DFT results

| compound | functional | remark | ledge-diffusion hop rate per path along the step bottom at 25 °C [s⁻¹] | ledge-diffusion hop rate per path along the step bottom at 100 °C [s⁻¹] | ledge-diffusion hop rate per path along the step bottom at 250 °C [s⁻¹] | ledge-diffusion hop rate per path along the step bottom at 400 °C [s⁻¹] |
|---|---|---|---|---|---|---|
| isolated Ru adatom at the A-type step (square microfacet) of Ru(0001), with every third edge site occupied by Ge | transition-state theory on RPBE with PBEsol's prefactor | the same calculation in r2SCAN+rVV10 missed its lab check on barriers; functionals disagree on its spin; the added element's arrangement is assumed | 2.9e-11 | 1.3e-06 | 0.28 | 250 |
| a single Al adatom at an A step (with a square microfacet), with Mn in every second site of its edge, of Al(111) | transition-state theory on r2SCAN+rVV10 with PBEsol's prefactor | this method missed its lab check on barriers; the search for paths was incomplete; the adatom is partly embedded, or the surface buckles under it; the added element's arrangement is assumed | 11000 | 630000 | 6.2e+07 | 7.9e+08 |
| a single Ir adatom at an A step (with a square microfacet), with Mg in every second site of its edge, of Ir(111) | transition-state theory on r2SCAN+rVV10 | this method missed its lab check on barriers; the adatom is metastable, as it's lower once it enters or rearranges the surface; the added element's arrangement is assumed | 1.7e-12 | 1.3e-07 | 0.049 | 60 |
| a single Mo adatom at a close-packed step, with W in every second site of its edge, of Mo(110) | transition-state theory on PBEsol with r2SCAN+rVV10's prefactor | the same calculation in r2SCAN+rVV10 missed its lab check on barriers; the added element's arrangement is assumed | 1.3 | 420 | 290000 | 1.1e+07 |
| single Ru adatom at a square-microfacet (A-type) step on the Ni(111) surface | transition-state theory on RPBE | the same calculation in r2SCAN+rVV10 missed its lab check on barriers | 84000 | 2.9e+06 | 1.6e+08 | 1.5e+09 |